PBEsol+DMFT gives HgMnSSe in Cm a calculated band gap of 1.17 eV.